Calculated properties

crystal; symmetry; case; theory; N↑ − N↓ in the atom's Voronoi cell [electrons]
monoclinic hafnium oxide; P21/c; pair made of substitutional lanthanum on the hafnium site and substitutional niobium on the hafnium site, charge +2, spin 1, about C1 symmetry, nucleus: O with 3 Hf at 2.13 to 2.16 Å, 1 O at 2.36 Å and 1 La at 2.37 Å, 2.36 Å from the atom with the most spin; r2SCAN on HSE06 geometries; 0.072
4H-silicon carbide; -; pair made of substitutional scandium on the silicon site and a carbon monovacancy, 4H polytype, charge 0, spin 1/2, on the hexagonal site of C and the quasi-cubic site of Si, about Cs symmetry, nucleus: Si with 3 C at 1.86 to 1.88 Å, with the most spin; DD-PBE0 on HSE06 geometries; 0.314